Calculated properties

Task: estimate the PBEsol result for Si: silicon with 1 Au, 2 C and 2 H added, and 2 Si removed, structure fc0648.
Answer: energy relative to the starting structure -0.38 eV